When a defect pair of a Ti vacancy and a H interstitial defect in anatase (titanium dioxide) (most stable geometry for each charge state) is calculated with HSE (remark: an unsure charge correction; not checked against measurements), the ΔE_f (q = -3, E_F = E_VBM) at a hydrostatic volume change ΔV/V_0 = +1.5% is -92 meV, the ΔE_form (+2% biaxial strain, (001) plane, q = -3, E_F at VBM) is -582 meV and the strain-induced shift in formation energy for the lowest-energy defect orientation, uniaxial stress along [100], +1% strain, q = -3, E_F = E_VBM is -105 meV.

We ran PBE0-D3(BJ)//ωB97X-D3(BJ) on the vapor-phase oxidative addition (OA) step CuCl + H2 → CuH2Cl (remark: the same calculation in ωB97M-V missed its lab check on activation energies) and found that its enthalpic barrier at 298 K from infinitely separated reactants along the triplet reaction path is 295.0 kJ mol⁻¹.

When gaseous Ge(OH)(hfac) (name: (hexafluoroacetylacetonato)(hydroxo)germanium) is calculated with ωB97M-V//ωB97X-D3(BJ), the C 2p character of the added electron's orbital in the geometry-optimised anion is 64 %, the O 2p character of the added electron's orbital in the geometry-optimised anion is 26 %, the F 2p character of the added electron's orbital in the geometry-optimised anion is 5 % and the rms radius of the anion orbital holding the extra electron after geometry relaxation is 1.9 Å.

We ran r2SCAN on r2SCAN+rVV10 geometries on a Sn atom (bonded to 4 N, and to Ni of the surface) of intact adsorbed Sn(NMe2)4 on clean (110) surface of NiAl (1.08 nm⁻² coverage) (remark: partly dissociated, with a bond stretched by over 18%) and found that its ground-state q_Bader(Sn) is 1.51 e, its final-state partial charge on Sn from Bader analysis, including the charge of the core hole is 1.55 e and its adsorbate's uptake of Bader electrons in response to core ionisation (overstates the charge transfer) is 0.83.

We ran RPBE-D3//r2SCAN+rVV10 on AlMe2Cl adsorbed on bare Si0.5Ge0.5(100), with buckled dimers (p(2×2)) (coverage 0.82 per nm², reacted: split into AlCH3Cl (on Ge and Si) and CH3 (on Si), 1 Al-C bond opened) (remark: the same calculation in r2SCAN+rVV10 missed its lab check; one random arrangement of the alloy; counts from the monomer, though the vapour can be largely dimers; other products may be lower) and found that its adsorption energy of the reacted state relative to the gas-phase molecule (negative if exothermic) is -1.87 eV.

When Sn on Hf's site in monoclinic HfO2 (P21/c) (charge +1, spin 1/2, about C1 symmetry, nucleus: Hf with 7 O at 2.04 to 2.24 Å, 2.24 Å from the atom with the most spin) is calculated with HSE (remark: the isotropic part lacks core polarization), the ¹⁷⁷Hf principal hyperfine coupling constant (smallest in magnitude) is -13.1 MHz, the ¹⁷⁷Hf principal hyperfine coupling constant (middle by magnitude) is -13.9 MHz and the ¹⁷⁷Hf principal hyperfine coupling constant (largest in magnitude) is -15.6 MHz.

When a Na-for-As substitution in arsenic triselenide (C2/m, #12) (4i Wyckoff site, 3 Se neighbours, mean distance 2.47 Å, chemical potentials set to the elemental phases) is calculated with r2SCAN+rVV10 with HSE06 band edges (remark: not converged with the cell's size; not checked against measurements), the formation energy with the Fermi level at midgap is -1.67 eV and the favoured charge state with the Fermi energy at the middle of the band gap is -2 e.

We ran RPBE//rev-vdW-DF2 on the reaction Rh(EtCp)(chd)(g) + 69/2 H2O2(g) → Rh(s) + 13 CO2(g) + 43 H2O(g) (chd: 1,3-cyclohexadiene) (remark: this method missed its lab check, putting depositions too far uphill) and found that its E_elec(products) − E_elec(reactants) is -109.67 eV, its thermodynamic driving force as ΔG of reaction at 200 °C, each gas at 1 bar is -123.70 eV, its thermodynamic driving force as ΔG of reaction at 300 °C, each gas at 1 bar is -126.48 eV and its thermodynamic driving force as ΔG of reaction at 400 °C, each gas at 1 bar is -129.17 eV.